First-principles data

LDA predicts that Ta2WMoSe8 in Pmm2 (+2.4% biaxial strain in the (010) plane) has a volume per atom of 21.0 Å³/atom.

vdW-DF gives Mo3VS8 in Imm2 an average DOS within approximately ±0.4 eV of the Fermi level of 0.243 states/eV per atom.

When CaF2 (Fm-3m) is measured, the smallest direct gap is 11.7 eV (fluorite, single crystal, Γ15-Γ1 interband transition, above exciton peak, reflection spectra). r²SCAN+D3(BJ) gives CaF₂ in Fm3̄m, cubic a calculated Eg (direct) of 8.382 eV.

r2SCAN gives NiCoSi₄ in R3̄m, rhombohedral (pressurized to 1.5 GPa) a volume per atom of 12.5 Å³/atom.

AM05 predicts that ordered Sn₀.₅Ge₀.₅ in P3m1, trigonal has an average DOS within approximately ±0.2 eV of the Fermi level of 0.086 states/eV per atom.

PBE predicts that Ni₂InSb in P2₁, monoclinic has an average DOS within approximately ±0.2 eV of the Fermi level of 0.474 states/eV per atom.

PBE predicts that ZnGaS₂Cl in P2/m, monoclinic (pressurized to 3 GPa) has a calculated Eg (direct) of 1.113 eV.

PBEsol predicts that a sheet of HfNBr (+1% biaxial strain in its plane) has a lowest zone-centre optic mode frequency (negative when imaginary) of 48.73 cm^-1.

SevenNet-0 (machine-learned potential) predicts that SrZn₂As₂ in P3̄m1, trigonal has a volume per atom of 23.2 Å³/atom.

r2SCAN gives Nb₂MoO₆ in P4₂/mnm, tetragonal an a of 4.923 Å, a cell length c of 8.583 Å, a ρ of 6.032 g cm⁻³ and a mean nearest-neighbour distance of 2.016 Å.

PBEsol predicts that high quartz (SiO₂) (under biaxial strain of +1.5% in the (101̄0) plane) has a lowest zone-centre optic mode frequency (negative when imaginary) of -31.98 cm^-1.

PET-OMat-S (machine-learned potential) predicts that Ni₂Mo in P6₃/mmc, hexagonal has a bulk modulus of 232 GPa.

PBE predicts that a 2D slab of NbSSe has an average DOS within approximately ±0.2 eV of the Fermi level of 0.793 states/eV per atom.

As measured, CoFe (Pm-3m) has a density of 8.2 g/cm³ (wairauite). PBEsol predicts that CoFe in Pm3̄m, cubic (remark: doubtful: the cells may differ in a second way, such as a distortion that only some of them made, so their differences needn't come from the stated change) has a ρ of 8.722 g cm⁻³ and a mean nearest-neighbour distance of 2.421 Å.

rVV10 gives GeGa₂Sb₂Se₇ in P3m1, trigonal a volume per atom of 25.2 Å³/atom.

PBE+SOC gives α-Ta an average DOS within approximately ±0.2 eV of the Fermi level of 1.403 states/eV per atom and a mean magnitude of the group velocity on the Fermi surface of 5.721 10⁵ m/s.

revTPSS predicts that ordered Sn₁.₅Ge₀.₅C in P3m1, trigonal has an average DOS within approximately ±0.4 eV of the Fermi level of 0.194 states/eV per atom.

PBEsol predicts that MgCdPb2O4 in Pm has a calculated bandgap energy of 1.97 eV.

HSEsol gives a sheet of HfSSe (+1.5% biaxial strain in its plane) (remark: doubtful) an ionization potential of 6.28 eV.

GFN1-xTB (tight binding) gives Ga2Al2SbPAs2 in Aem2 (-3% biaxial strain in the (010) plane) a ΔE vs. the undeformed cell of 15.29 meV per atom and a mean in-plane normal stress in the tension-positive convention of -3.501 GPa.

PBEsol gives Ta₃WO₈ in Cmmm, orthorhombic a volume per atom of 11.5 Å³/atom.

HSEsol predicts that Pb₃Zr₂TiO₉ in Pm, monoclinic (under biaxial strain of -2% in the (001) plane) has a calculated Eg (direct) of 4.058 eV.

PBE+D3(BJ) gives Cu₂SnP₂Cl₂ in Fmm2, orthorhombic a longest center-to-vertex distance in the P coordination polyhedron of 2.245 Å.

PET-OMAD-S (machine-learned potential) predicts that TaSiC₂ in P6₃mc, hexagonal (P3m1 configuration, 50% heteroatomic pairs) has a total energy minus that of the P3m1 configuration in which 25% of pairs are unlike of 66.06 meV per atom.

PBEsol predicts that ordered Mn₃In₀.₅Ga₀.₅N in P4/mmm, tetragonal (under biaxial strain of -1.5% in the (001) plane) has a calculated bandgap energy of 0.00 eV.

r2SCAN predicts that PbSnTe2 in Pmma (+0.5% biaxial strain in the (001) plane) has a volume per atom of 34.4 Å³/atom.

MACE-MPA-0 (machine-learned potential) gives Mo₃P in I4̄2m, tetragonal an enthalpy of formation of -0.35 eV atom⁻¹.

r²SCAN+rVV10+SOC gives TaNbP2 in P-6 an enthalpy of formation of -0.50 eV atom⁻¹.

PBE predicts that ordered ZnS₀.₅Se₀.₅ in P4̄m2, tetragonal (under biaxial strain of +0.5% in the (001) plane) (remark: without LO-TO splitting) has a top zone-centre optical mode of 268 cm^-1.

PW91 gives KTlI₂ in P3̄m1, trigonal a hole eff. mass (directional harmonic avg.) of 1.093 m_0.

PBE+U predicts that Sr₂EuIn₇ in Cmcm, orthorhombic has an a of 5.083 Å, a cell parameter along the b axis of 12.05 Å and a cell length c of 19.69 Å.

MACE-MPA-0 (machine-learned potential) gives TiMoCo₆ in P6̄m2, hexagonal an enthalpy of formation of -0.14 eV atom⁻¹.